Ru(0001), with a quarter layer of O in hcp hollows (2×2), surface Ru atom (bonded to O and 9 Ru, and to Cl of the adsorbate; 1.1 Å below the adsorbate-free surface's top heavy atom; one of 3 alike) beside the adsorbed product of the step TiCl4 → TiCl3* + Cl*, coverage 0.99 per nm² / r²SCAN ΔSCF on r²SCAN+rVV10 geometries (remark: its lab check passed, but had no case like this; the product may have lower forms) / core-level Ru 3d5/2 binding energy (from the Fermi level, calibrated to one measured line): 280.21 eV / core-level Ru 3d5/2 binding-energy shift (relative to the substrate's own line): 0.21 eV / initial-state part of the Ru 3d5/2 shift (relative to the substrate's own line): 0.28 eV / final-state (screening) part of the Ru 3d5/2 shift (relative to the substrate's own line): -0.07 eV